DFT results

Calculations on the transition state of the gas-phase reaction Hf(CH3)2Cp2 + cyclo[OSiH2OSiH2OSiH2] → Hf(OSiH2OSiH2OSiH2(cyclo[CHCHCHCHCH]))(CH3)2Cp (singlet path; second reactant: a molecular model of a siloxane ring of three Si; surface modeled: silica) with ωB97X-D3(BJ) (remark: another of the model's groups binds in the highest saddle, which may lie too low) yield a C-Si Mayer bond order (additional bond between the two reactants) of 0.31 and a total Hirshfeld charge on the first reactant's atoms of 0.02 e. Calculations on the reactant complex of the gas-phase reaction Mo(MeCp)(CO)(NO) + Si(OH)2(OSiH3)2 → MoH(OSi(OH)(OSiH3)2)(MeCp)(CO)(NO) (singlet; second reactant: a molecular model of a geminal silanol; surface modeled: silica) with ωB97X-D3(BJ) yield a C-Si Mayer bond order (additional bond between the two reactants) of 0.14 and a total Hirshfeld charge on the first reactant's atoms of 0.18 e. With ωB97X-D3(BJ), we obtain for the transition state of the gas-phase reaction Hf(CH3)2Cp2 + cyclo[NHSiH2NHSiH2] → Hf(NHSiH2NHSiH2(cyclo[CHCHCHCHCH]))(CH3)2Cp (singlet path; second reactant: a molecular model of a silazane ring of two Si; surface modeled: silicon nitride) (remark: another of the model's groups binds in the highest saddle, which may lie too low) a C-Si Mayer bond order (additional bond between the two reactants) of 0.34 and a total Hirshfeld charge on the first reactant's atoms of 0.00 e. Calculations on the transition state of the gas-phase reaction Hf(CH3O)3Cp + cyclo[CH2SiH2CH2SiH2] → Hf(CH2SiH2CH2SiH2(cyclo[CHCHCHCHCH]))(CH3O)3 (singlet path; second reactant: a molecular model of a carbosilane ring of two Si; surface modeled: a low-k organosilicate) with ωB97X-D3(BJ) (remark: another of the model's groups binds in the highest saddle, which may lie too low) yield a C-Si Mayer bond order (additional bond between the two reactants) of 0.27 and a total Hirshfeld charge on the first reactant's atoms of -0.03 e. Calculations on the product complex of the gas-phase ligand exchange Ir(acac)(cod) + Si2H6 → IrH(cod) + CH3C(O)CHC(CH3)OSiH2SiH3 (singlet; acac: acetylacetonate, cod: 1,5-cyclooctadiene) with ωB97X-D3(BJ) yield a C-Si Mayer bond order (additional bond between the two reactants) of 0.14 and a total Hirshfeld charge on the first reactant's atoms of 0.14 e.